HSE predicts that BaB6 (barium hexaboride) in Pm-3m has a computed band gap Eg of 0.39 eV.

HSE predicts that Zn3MoO6 in C2 has a computed band gap Eg of 3.24 eV.

r²SCAN gives Mn2IrPt in P4/mmm a compression modulus of 193 GPa.

r2SCAN+U predicts that SrMnWO6 in P-1 has a computed smallest valence-to-conduction band separation at the same k-point of 1.29 eV.

r2SCAN+DMFT at 600 K with a fixed double counting predicts that GdCo in I41/amd (double counting: fixed, kelvin: 600) has a spectral weight on magnetic ions normalised to the total at the poorer edge of the DMFT energy gap, assigned 0 if there is no gap or a broad band sets it of 0.00 %.

r2SCAN+U gives Mg7Ni2Mn7O16 in P-42m an atomic volume of 10.0 A^3/atom.

anisotropic Eliashberg theory in PBEsol gives YFeSi in P4/nmm an anisotropic Eliashberg Tc of 0.5 K.

r²SCAN predicts that Co4RhPt3 in P4/mmm has an atomic volume of 13.2 A^3/atom.

r2SCAN+rVV10 gives Y2NbS5 in P-3 a net magnetization of 0.02 Bohr magnetons per atom.

r2SCAN+U predicts that Li3Ni2Fe3O8 in P4332 has a shear modulus of 93 GPa and an elastic modulus (E) of 233 GPa.

r²SCAN predicts that Al2Hf3N5 in C2/m has a calculated density of 10.50 g/cm^3, a formation energy ΔEcp relative to the most competing phases of 293 meV atom⁻¹, a cohesive energy of 6.53 eV atom⁻¹ and a density of states at the Fermi level of 0.24 per eV per atom.

r2SCAN+U+rVV10 gives NiSb2O4 in P21/c a calculated density of 5.58 g/cm^3.

r2SCAN+rVV10 predicts that IrP2 (iridium diphosphide) in P21/c has a net magnetization of 0.00 Bohr magnetons per atom.

r²SCAN gives BaB2C2 in I4/mcm a compression modulus of 127 GPa.

r2SCAN+rVV10 gives Cr2SiBi in P-1 a calculated density of 7.76 g/cm^3, a formation energy ΔEcp relative to the most competing phases of 100 meV atom⁻¹, a cohesive energy of 3.78 eV atom⁻¹ and a density of states at the Fermi level of 0.53 per eV per atom.

r2SCAN+U+rVV10 gives Li7CdMn6S7Br7 in P2/m a net magnetization of 0.00 Bohr magnetons per atom.